DFT results

We ran PBE on ZnK6Te4 (#186) ((0001) in-plane biaxial strain of +2%) and found that its unit-cell edge length a is 11.20 Å, its unit-cell parameter c is 8.292 Å, its mass density is 2.986 g/cc, its ⟨dNN⟩ is 3.194 Å, its smallest first-neighbour distance of zinc is 2.742 Å and its longest center-to-vertex distance in the Zn coordination polyhedron is 2.782 Å.
We ran PBE on ordered Sn0.2Ge0.1Si0.7 (#8) ((010) in-plane biaxial strain of +2%) and found that its unit-cell edge length a is 21.38 Å, its b is 4.008 Å, its unit-cell parameter c is 5.853 Å, its mass density is 3.486 g/cc, its ⟨dNN⟩ is 2.452 Å and its smallest first-neighbour distance of silicon is 2.407 Å.
We ran PBEsol on MnVC2 (Amm2) and found that its unit-cell edge length a is 2.588 Å, its unit-cell parameter c is 7.145 Å, its mass density is 6.801 g/cc and its ⟨dNN⟩ is 1.804 Å.
We ran PBEsol on AuAgCo2 (#187) (+2.25% axial strain in the [1-100] direction) and found that its unit-cell edge length a is 2.750 Å, its unit-cell parameter c is 17.49 Å, its mass density is 12.46 g/cc, its ⟨dNN⟩ is 2.680 Å, its smallest first-neighbour distance of cobalt is 2.679 Å and its longest center-to-vertex distance in the Co coordination polyhedron is 2.750 Å.
Measurements on GeBi4Te7 (P-3m1) find a = 4.36 Å (GeSb4Te7 type, trigonal) and a density of 7.61 g/cm³ (hexagonal). We ran rev-vdW-DF2 on GeBi4Te7 (#164) and found that its unit-cell edge length a is 4.386 Å, its unit-cell parameter c is 24.05 Å, its mass density is 7.468 g/cc, its ⟨dNN⟩ is 3.076 Å, its smallest first-neighbour distance of germanium is 3.019 Å and its longest center-to-vertex distance in the Ge coordination polyhedron is 3.019 Å.
When InCu2Ag3 (#187) ((0001) in-plane biaxial strain of -1.5%) is calculated with PBE, the unit-cell edge length a is 2.921 Å, the unit-cell parameter c is 13.54 Å, the mass density is 9.382 g/cc, the ⟨dNN⟩ is 2.765 Å, the smallest first-neighbour distance of indium is 2.789 Å and the longest center-to-vertex distance in the In coordination polyhedron is 2.921 Å.
When Ca4Mn6WO16 (Fmm2) is calculated with PBE+U, the unit-cell edge length a is 13.49 Å, the b is 13.52 Å and the unit-cell parameter c is 9.582 Å.
We ran PBEsol on V6GaSi (Pm-3) and found that its unit-cell edge length a is 4.687 Å, its mass density is 6.505 g/cc, its ⟨dNN⟩ is 2.356 Å, its smallest first-neighbour distance of silicon is 2.604 Å and its longest center-to-vertex distance in the Si coordination polyhedron is 2.604 Å.